DFT results

r2SCAN run on amorphous InZnO_x with In/Zn = 2/1 (atomic ratio) (remark: a learned potential made the glass; sensitive to soft modes) finished: ionic part of the static dielectric constant = 10.2
r2SCAN run on non-crystalline In-Ga-Zn oxide with In, Ga and Zn in a 5:1:3 molar ratio (remark: a learned potential made the glass; sensitive to soft modes) finished: ionic part of the static dielectric constant = 10.4
r2SCAN run on non-crystalline In-Ga-Mg oxide with In, Ga and Mg in a 1:1:1 molar ratio (remark: a learned potential made the glass; not checked against measurements; sensitive to soft modes) finished: ionic part of the static dielectric constant = 8.7